Computed values

1. polar orthorhombic HfO$_2$ [Pca2$_1$], yttrium–yttrium complex ($\mathrm{Y_{Hf}}$–$\mathrm{Y_{Hf}}$), charge-state-specific ground-state geometry: DD-r2SCAN (remark: not checked against measurements) relaxation volume of the defect with charge 0 18.3 Å³, slope of the defect formation energy versus biaxial strain in the (001) plane (tensile positive) for charge state 0 -335 meV/%, strain coefficient of the formation energy for uniaxial stress along [100], tension positive, charge state q = 0 -59 meV/%
2. the reaction Pt(CH3)2(cod)* → Pt(CH3)(cod)* + CH3* on Pt(111), cod: 1,5-cyclooctadiene: harmonic transition-state theory on RPBE//rev-vdW-DF2 (remark: it probably has a faster way to split) common logarithm of the rate constant of the back reaction in s⁻¹ per site, at 300 °C and unit coverages 0.0, log10 of the reactive sticking coefficient at 300 °C -14.3
3. ZrHfO$_4$ [Pc], yttrium–nitrogen complex ($\mathrm{Y_{Hf}}$–$\mathrm{N_{O}}$), polar orthorhombic phase, Hf and Zr in alternate (001) planes, charge +3, spin 1/2, on the O site with 2 Hf and 1 Zr at a mean 2.11 Å, about C1 symmetry, nucleus: Y with 7 O at 2.09 to 2.77 Å and 1 N at 2.34 Å, part of the defect, 2.34 Å from the atom with the most spin: PBEsol on HSE06 geometries (remark: the isotropic part lacks core polarization) ⁸⁹Y isotropic hyperfine coupling constant -2.76 MHz, ⁸⁹Y dipolar hyperfine coupling constant T (A∥ = A$_{iso}$ + 2T) -3.27 MHz
4. α-cristobalite SiO2(101) with 4.9 single silanols per nm², reaction O-AlMeCl* + H → O-AlCl(CH2)* + H2 (hydrogen abstraction by a radical; following O-H* + AlMe2Cl → O-AlMeCl* + CH4; the grafted Al is bonded to one O and one OH of the surface), 1.63 nm² cell: r2SCAN+rVV10 H–H separation in the transition state (bond formed in the reaction) 0.96 Å, TS bond length of the scissile C-H bond 1.33 Å, lower bound on the imaginary frequency of the transition state 861 cm⁻¹
5. 4H-SiC, vanadium at the silicon position adjacent to scandium at the silicon position, 4H polytype, charge -1, spin 1/2, on the quasi-cubic site of Si and the quasi-cubic site of Si, about C1 symmetry, nucleus: Sc with 4 C at 2.10 to 2.14 Å, part of the defect, 3.09 Å from the atom with the most spin: r2SCAN on HSE06 geometries ∫(ρ↑ − ρ↓) dV over the atom's Voronoi cell -0.007 electrons
6. amorphous In-Ga oxide (In:Ga = 1:5), O atom (bonded to 3 Ga; 3.39 Å from the defect) at interstitial H (charge -1; as a hydroxyl; nearest metals Ga at 2.2 Å, Ga at 2.4 Å, In at 2.7 Å, In at 3.0 Å and Ga at 3.2 Å): LAK on r2SCAN geometries (remark: such values missed their lab check; a learned potential made the glass; metals trap two of the electrons, and in HSE06 such forms are almost never as stable as charge +1; includes a lasting rearrangement of the glass) electric quadrupole coupling constant C_Q of the O-17 nucleus 5.05 MHz
7. gas-phase reaction [Zr(vinyl)4]2 → 2 Zr(vinyl)4: a collision-limit estimate on r2SCAN-D4//PBE0-D3(BJ) (remark: not checked against measurements; at the collision or kT/h limit) upper bound on log10(k∞/s⁻¹) at 300 °C 13.1
8. first transition state in the aqueous oxidation of the Si-Ge bond of SiH2(OH)-GeH3 (a cluster model of SiGe) by H2O2 with NH3, 3 further explicit waters, etchant at 1 mol/L, its parts already together, multistep oxidation; at this point: Si-O forms and H transfer: B3LYP-D4/C-PCM Si-Ge bond distance (bond to the leaving group) 2.397 Å, magnitude of the unstable-mode frequency 776 cm⁻¹, Si-O distance (forming bond) 2.426 Å, angle θ between the incipient bond and the bond to the leaving group (LG) 78 deg
9. amorphous In-Ga-Zn oxide (In:Ga:Zn = 1:2:1), O atom (bonded to 1 In, 1 Ga and 2 Zn at 1.88 to 2.37 Å), defect-free, quenched sample 5: DFT (r2SCAN) (remark: such values missed their lab check; a learned potential made the glass) electric quadrupole coupling constant C_Q of the O-17 nucleus -2.54 MHz, electric-field-gradient (EFG) asymmetry η 0.79
10. O-deficient perovskite BaZrO$_3$ with 1 O-site vacancy and 2 O-site N per 8 f.u., lowest-energy ordering sampled, stress-free Pm structure, pseudocubic axes labeled so that a ≤ b ≤ c: DFT (PBEsol) (remark: the same calculation in PBEsol on the r2SCAN+rVV10 structure missed its lab check; its symmetry isn't settled) high-frequency dielectric constant along a 5.08, ε$_∞$ along b 5.28, cc component of the high-frequency dielectric tensor ε$_∞$ 5.24
11. H-covered InN(0001), reaction GeH4(g) + H* → GeH3* + H2(g) (exchange with a surface group; the molecule's H atom bonds to the surface group's H atom, and the rest of the molecule stays on the surface) at a surface In atom, H on three top atoms in four, 1.30 nm² cell: transition-state theory on rev-vdW-DF2//r2SCAN+rVV10 (remark: not checked against measurements) log10 of the reaction rate per free site in s⁻¹ from the gas at 1 Torr and 400 °C 1.0, log10 of the reaction rate per free site in s⁻¹ from the gas at 1 Torr and 550 °C 1.5, log10 of the reaction rate per free site in s⁻¹ from the gas at 1 Torr and 700 °C 1.8, log10 of the rate coefficient in s⁻¹ for crossing the barrier out of the adsorbed state at 400 °C 6.4, log10 of the rate coefficient in s⁻¹ for crossing the barrier out of the adsorbed state at 550 °C 7.4, log10 of the rate coefficient in s⁻¹ for crossing the barrier out of the adsorbed state at 700 °C 8.0
12. Si on Hf's site near the interface of monoclinic HfO2(001) on amorphous SiO2, d = 3.9 Å from interface 1 into the monoclinic HfO$_2$ layer, site with 7 O nearest neighbours: TASK (remark: one site in one model; shallow levels aren't counted; includes a wider rearrangement of the stack) stable charge state with the Fermi level at the VBM of monoclinic HfO$_2$ 2 e, stable q for E$_F$ = CBM of monoclinic HfO$_2$ -2 e
13. gaseous Cu(nacnac)(C2H4), name: (N,N'-dimethyl-2,4-pentanediiminato)(ethylene)copper: ωB97M-V without VV10//ωB97X-D3(BJ) (remark: not checked against measurements) average static electronic dipole polarizability 23.9 Å³
14. amorphous In-Zn oxide (In:Zn = 2:1), In atom (bonded to 5 O; to 6 O without the defect; 2.36 Å from the defect) at an O vacancy (charge 0; the missing O was bonded to 4 In; nearest metals In at 1.4 Å, In at 2.0 Å, In at 2.4 Å, In at 2.8 Å and Zn at 3.7 Å): HSE06 on r2SCAN geometries (remark: such values missed their lab check, which had only other elements; a learned potential made the glass) indium-115 quadrupolar coupling C_Q -136 MHz
15. C-type Y$_2$O$_3$, antimony at the yttrium position ($\mathrm{Sb_{Y}}$), 6-fold O-coordinated Y site, mean distance 2.28 Å, total magnetic moment 0 μB for q = -2 and 1 μB for q = -3: hybrid DFT (HSE06) (remark: it has rearranged away from the named sites; one charge is never the lowest (negative U); such values missed their lab check) Franck–Condon shift d$_{FC}$ in charge state -2, from the geometry of charge state -3 1.99 eV
16. Al$_8$SbAs$_7$ [F$\bar{4}$3m], tellurium at the antimony position ($\mathrm{Te_{Sb}}$), ordered alloy, chemical potentials referenced to the elemental phases: r2SCAN with HSE06 band edges (remark: not checked against measurements) defect formation energy with E$_F$ halfway between the VBM and CBM -0.59 eV, most stable charge state with the Fermi level at midgap 1 e
17. nitrogen–oxygen-vacancy complex in the vicinity of the Ge(001)–Al$_2$O$_3$ interface, 0.4 Å into the amorphous Al$_2$O$_3$ from interface 1, the upper (001) face of germanium against Al$_2$O$_3$: TASK (remark: one site in one model; shallow levels aren't counted) stable charge state at the Ge VBM 0.00 e, charge state of lowest formation energy at the Ge conduction band minimum -1 e
18. (0001) surface of β-Si$_3$N$_4$ bearing 6.0 NH$_2$ and 6.0 NH per square nanometer, band of the bend of CH bonded to two C and Ru (mixed with the C-C stretch of CH bonded to two C and Ru; the highest in wavenumber of 4 such; 2 modes per cell) at the reacting site after the step N-H* + RuCp2 → N-Ru(C5H5)* + CpH, 1.5 nm² per periodic cell: DFT (PBEsol) (remark: not checked against measurements; the product may have lower forms) infrared band strength per cell for out-of-plane polarisation 2.9 km/mol
19. the aqueous conversion of [MoO3(HPO4)]²⁻ (tetrahedral, singlet, ligand bound by 1 phosphoryl O, protonated at phosphoryl O) to [MoO2(PO4)(OH)(H2O)]²⁻ (octahedral, singlet, ligand bound by 2 phosphoryl O), balanced by liquid water; ligand, in any protonation state: phosphate: PBE0-D3(BJ)/SMD//B3LYP-D4 with no outer waters (remark: not checked against measurements) standard ΔG at 25 °C 21.0 kJ mol⁻¹
20. Al$_2$O$_3$ on the As-terminated In$_{0.5}$Ga$_{0.5}$As(001) surface, As atom (bonded to 1 Ga at 2.48 Å, 1 As at 2.48 Å and 1 In at 2.63 Å; 1.4 Å from the defect's centre; 1.0 Å into the In0.5Ga0.5As from the interface) at an As dangling bond (backed by one As, one Ga and one In) with added F (charge -2; at the interface) in a stack: r2SCAN ΔSCF on HSE06 geometries (remark: atoms' shifts narrowly missed their lab check; one small model of the interface; the alloy is an ordered stand-in; the passivant doesn't stay bonded at the defect; the defect has rebonded away from its first site) As 3d chemical shift relative to the same atom in the absence of the defect -1.48 eV
21. HI* to H* + I* step over Si-terminated NbSi$_2$(10$\bar{1}$2) pre-covered by F at 7.8 per nm², slab cell with a surface area of 1.53 nm²: RPBE//rev-vdW-DF2 (remark: the surface itself rearranges; the layer rearranges into a lower form than its reference; the layer has a lower arrangement that the search missed; the barrier may be too high, as the path starts above the reactants' lowest state; counts from the reactant's rearranged layer; the top may be too high, as its layer is in a higher form than the reactant's; the reactant is unbound in this method, so this means little) activation energy from the adsorbed reactant 0.80 eV
22. rutile TiO2 with 1 La for Ti and 1 Cl for O in 16 formula units, lowest arrangement found, stress-free, space group P1, the ideal rutile cell's axes a ≤ b, single domain at 0 K and fixed strain: DFT (LDA) (remark: the same calculation in r2SCAN+rVV10 missed its lab check; the rutile cell can't hold a distortion that may lower it; functionals disagree on whether it's polar; the cell is polar, so this may be a frozen ferroelectric's response; undoped rutile TiO2 comes out much too soft) effective dielectric constant along the a axis over a ±1 MV/cm field range 81.3, a-axis polarisation induced by a field of 1 MV/cm in the less polarisable sense 6.60 μC/cm², a-axis stored energy density U at 1 MV/cm for the stiffer polarity 3.12 J/cm³, dielectric polarisation induced along a by a 1 MV cm⁻¹ field in the higher-permittivity sense 7.61 μC/cm², dielectric energy density under 1 MV/cm applied in the more polarizable sense along a 3.77 J/cm³
23. beta-Ga2O3 [C2/m], C on O's site next to a vacancy of O, on the O site with 4 Ga neighbours at a mean 2.01 Å and the O site with 3 Ga neighbours at a mean 1.87 Å, net spin 1 μB at charge -1 and 0 μB at charge -2, in a metastable form at charge -1: DD-r2SCAN (remark: one charge is never the lowest (negative U); such values missed their lab check) vertical luminescence energy for conduction-band electron capture, initial defect charge -1 0.28 eV, vertical electron photoionization energy of the defect in charge state -2 2.79 eV
24. vapor-phase conversion of SiCl(CH$_2$CH$_3$)$_2$(CH$_3$) and Zn(C$_2$H$_5$)$_2$ into SiCl(CH$_2$CH$_3$)$_3$ and Zn(C$_2$H$_5$)(CH$_3$) by exchange of ligands: ωB97M-V//ωB97X-D3(BJ) Eckart κ(T) for the highest transition state at T = 100 °C 1, Eckart κ(T) for the highest transition state at T = 200 °C 1, Eckart κ(T) for the highest transition state at T = 300 °C 1, Eckart κ(T) for the highest transition state at T = 400 °C 1